1. pristine Mo(110), surface Mo atom (bonded to H and 10 Mo, and to Al of the adsorbate; 0.1 Å above the adsorbate-free surface's top heavy atom; one of 3 alike) beside reacted AlH3(NMe3) (split into C3H11AlN (on Mo) and H (on Mo)), coverage = 0.89/nm2: r²SCAN on r²SCAN+rVV10 geometries (remark: other products may be lower) net Bader charge of the molybdenum atom in the ground state -0.02 e, net Bader charge of the core-ionized molybdenum atom, core-hole charge included -0.51 e, initial-state Mo 3d5/2 CLS range over like atoms (max − min) 0.09 eV
2. interstitially incorporated Mo in amorphous GeS$_{2}$, total charge +1, sample mean over the set of cells: r2SCAN meta-GGA (remark: a learned potential made the glass; the guest binds to a flaw of the glass in some cells) Mo Bader charge, initial configuration of migration 1.40 e, net magnetic moment (spin) before the hop 3 Bohr magnetons, d$_{NN}$(Mo) in the initial state of migration 2.38 Å, strain energy of the glass in the initial state of migration 2.77 eV
3. pristine Ag(111), Mo atom (in Cl4Mo; bonded to 4 Cl, and to 2 Ag of the surface) of the adsorbed product of the step MoCl5 → MoCl4* + Cl*, coverage = 0.87/nm2: r²SCAN on r²SCAN+rVV10 geometries (remark: may be in another magnetic state; the product may have lower forms) net Bader charge of the molybdenum atom in the ground state 1.33 e, net Bader charge of the core-ionized molybdenum atom, core-hole charge included 1.15 e, local spin magnetic moment on Mo in the ground state -0.04 Bohr magnetons, μ$_{spin}$(Mo) with the core hole 2.65 Bohr magnetons, ΔN$_{Bader}$ of the adsorbate (core-hole state minus ground state, overestimates charge transfer) 1.05
4. titanium disilicide (TiSi$_{2}$) in Cmcm, Mo replacing Ti: r2SCAN meta-GGA Bader charge on Mo 0.31 e, Mo magnetic moment 0 Bohr magnetons, relaxation volume -1.2 Å³, minimum Mo-Si distance 2.59 Å
5. molybdenite (molybdenum disulfide) in P6$_{3}$/mmc, Re replacing Mo, 2H polytype, at the measured lattice, charge +1, atom: Mo with 6 S at 2.40 Å, 3.2 Å from the defect: r2SCAN meta-GGA net Bader charge on Mo in the ground state 1.27 e, defect-induced change in the Bader charge on molybdenum 0.03 e
6. interstitially incorporated Mo in amorphous Ge$_{2}$As$_{3}$Se$_{5}$, q = 0, average of the lowest-energy sites of the cells: r2SCAN meta-GGA (remark: a learned potential made the glass; the guest binds to a flaw of the glass in some cells) Bader charge on the Mo atom 1.11 e, spin moment of the whole cell (N↑ − N↓) 1 Bohr magnetons
7. pristine Rh(111), Mo atom (in Cl3MoO; bonded to O and 3 Cl, and to 3 Rh of the surface) of the adsorbed product of the step MoOCl4 → MoOCl3* + Cl*, coverage = 1.01/nm2: r²SCAN on r²SCAN+rVV10 geometries (remark: the product may have lower forms) net Bader charge of the molybdenum atom in the ground state 1.81 e, net Bader charge of the core-ionized molybdenum atom, core-hole charge included 1.39 e, ΔN$_{Bader}$ of the adsorbate (core-hole state minus ground state, overestimates charge transfer) 1.19
8. pristine Ta(110), Mo atom (in C5MoO5; bonded to 5 C, and to 2 Ta of the surface) of the adsorbed product of the step Mo(CO)6 → Mo(CO)5* + CO*, coverage = 0.81/nm2: r²SCAN on r²SCAN+rVV10 geometries (remark: the product may have lower forms) net Bader charge of the molybdenum atom in the ground state 1.12 e, net Bader charge of the core-ionized molybdenum atom, core-hole charge included 0.72 e, ΔN$_{Bader}$ of the adsorbate (core-hole state minus ground state, overestimates charge transfer) 1.02
9. pristine (10$\bar{1}$0)-oriented slab of wurtzite-phase ZnO, Mo atom (bonded to 6 F, and to O of the surface) of intact adsorbed MoF6, coverage = 0.75/nm2: r²SCAN on r²SCAN+rVV10 geometries (remark: at best metastable, as a reacted form is lower; a bond of the surface opens) net Bader charge of the molybdenum atom in the ground state 3.06 e
10. interstitially incorporated Mo in amorphous As$_{2}$Se$_{3}$, total charge +1, sample mean over the set of cells: r2SCAN meta-GGA (remark: a learned potential made the glass; a saddle is unconfirmed; an electronic state is unsure) Bader charge on the molybdenum (Mo) atom at the migration transition state 1.12 e, total spin moment at the transition state (TS) of the hop 2 Bohr magnetons, nearest-neighbor distance of Mo at the transition state of migration 2.45 Å, strain energy of the amorphous host at the migration saddle point 4.20 eV